Calculated properties

## Rh3NiGa2 in P4/mmm
DFT (PBEsol) results
remark: without LO-TO splitting
highest zone-center phonon frequency: 237 cm-1

## Ru2Rh2NiAl5 in P4mm
DFT (PBEsol) results
remark: without LO-TO splitting
highest zone-center phonon frequency: 395 cm-1

## NaSrBi in P-62m
PET-OMAD-S (machine-learned potential) results
remark: without LO-TO splitting
highest zone-center phonon frequency: 192 cm-1

## RuCo2Cu in I-4m2
DFT (PBEsol) results
remark: doubtful; without LO-TO splitting
highest zone-center phonon frequency: 280 cm-1

## Ca2Ir2Al3 in C2/m
DFT (PBEsol) results
remark: without LO-TO splitting
highest zone-center phonon frequency: 373 cm-1

## orthorhombic La2PtPd2 in Immm
DFT (PBEsol) results
remark: without LO-TO splitting
highest zone-center phonon frequency: 177 cm-1

## monoclinic In4HgTe3 in P2/c
PET-OMAD-S (machine-learned potential) results
remark: without LO-TO splitting
highest zone-center phonon frequency: 121 cm-1

## orthorhombic In2GaSb3 in Imm2
DFT (PBEsol) results
remark: without LO-TO splitting
highest zone-center phonon frequency: 205 cm-1

## tetragonal MgLaRhSi2 in I-4m2
DFT (PBEsol) results
remark: without LO-TO splitting
highest zone-center phonon frequency: 378 cm-1

## monoclinic Sn2PtS5Se in Cm
rVV10 results
remark: without LO-TO splitting
highest zone-center phonon frequency: 305 cm-1

## Pd3Cu in Pm-3m
DFT (PBEsol) results
remark: without LO-TO splitting
highest zone-center phonon frequency: 239 cm-1

## hexagonal Ba2Pt3Zn6 in P-62m
PET-MAD-S 1.6 (machine-learned potential) results
remark: without LO-TO splitting
highest zone-center phonon frequency: 206 cm-1

## monoclinic Ga2AlAs3 in C2
PET-OMAD-S+D3(BJ) (machine-learned potential) results
remark: without LO-TO splitting
highest zone-center phonon frequency: 365 cm-1

## monoclinic silver antimony sulfide in P2/c
DFT (PBEsol) results
remark: without LO-TO splitting
highest zone-center phonon frequency: 281 cm-1

## tetragonal Ta4Mo5 in I4/mmm
DFT (PBEsol) results
remark: without LO-TO splitting
highest zone-center phonon frequency: 251 cm-1

## orthorhombic HfCoAl2 in Cmcm
DFT (PBEsol) results
remark: without LO-TO splitting
highest zone-center phonon frequency: 400 cm-1

## cubic TaCoNiAl in F-43m
EAM (force field) results
remark: without LO-TO splitting
highest zone-center phonon frequency: 275 cm-1

## tetragonal Sc4RuCo in I422
MACE-MPA-0 (machine-learned potential) results
remark: without LO-TO splitting
highest zone-center phonon frequency: 200 cm-1

## TiRh2Si in I4/mmm
MACE-MPA-0 (machine-learned potential) results
remark: without LO-TO splitting
highest zone-center phonon frequency: 293 cm-1

## In2Ga2N3As in P3m1
DFT (PBEsol) results
remark: without LO-TO splitting
highest zone-center phonon frequency: 616 cm-1

## orthorhombic BaSr2O3 in Immm
MACE-MPA-0+D3(BJ) (machine-learned potential) results
remark: without LO-TO splitting
highest zone-center phonon frequency: 340 cm-1

## tetragonal La5Ag4Cu in P4/mmm
PET-MAD-S 1.6 (machine-learned potential) results
remark: without LO-TO splitting
highest zone-center phonon frequency: 110 cm-1

## BaAg4Sb2 in P42/mnm
DFT (PBEsol) results
remark: without LO-TO splitting
highest zone-center phonon frequency: 152 cm-1

## monoclinic NiAuSn6 in C2/m
MACE-MPA-0 (machine-learned potential) results
remark: without LO-TO splitting
highest zone-center phonon frequency: 229 cm-1